DFT results

Q: What does r²SCAN+rVV10 give for a C atom (bonded to 3 H and N; C-N 1.45 Å; one of 7 alike) of intact adsorbed Zr(NMe2)4 on bare m-ZrO$_2$($\bar{1}$11) surface (coverage 0.75 per nm²) (remark: at best metastable, as a reacted form is lower)?
A: The shortest C–H bond length is 1.09 angstrom, the longest C–H bond is 1.10 angstrom and the height above the topmost non-hydrogen atom of the adsorbate-free surface is 4.1 angstrom.

Q: What does r²SCAN+rVV10 give for a C atom (bonded to 3 H and C) of intact adsorbed acetic acid on bare amorphous Al2O3 (coverage 0.90 per nm²) (remark: one small patch, and a learned potential made the glass; at best metastable, as a reacted form is lower)?
A: The shortest C–H bond length is 1.09 angstrom, the longest C–H bond is 1.10 angstrom, the d_C-C is 1.48 angstrom and the height above the topmost non-hydrogen atom of the adsorbate-free surface is 1.8 angstrom.

Task: estimate the r²SCAN+rVV10 result for a C atom (bonded to 3 H and Al; one of 2 alike) of intact adsorbed AlMe2(OiPr) on clean (101)-oriented anatase-type TiO$_2$ surface (coverage 0.86 per nm²).
Answer: shortest C–H bond length 1.09 angstrom, longest C–H bond 1.10 angstrom, C–Al bond length 1.96 angstrom and height above the topmost non-hydrogen atom of the adsorbate-free surface 2.8 angstrom

Task: estimate the r²SCAN+rVV10 result for a C atom (in C8H25N4Sn; bonded to 3 H and N; one of 8 alike) of reacted Sn(NMe2)4 (turned into C8H25N4Sn (with H from the slab, on Hf and O)) on hydroxylated (001) surface of monoclinic HfO$_2$ with 7.6 bridging OH groups per nm² (coverage 0.95 per nm²) (remark: other products may be lower).
Answer: shortest C–H bond length 1.09 angstrom, longest C–H bond 1.11 angstrom, C–N bond length 1.44 angstrom and height above the topmost non-hydrogen atom of the adsorbate-free surface 4.8 angstrom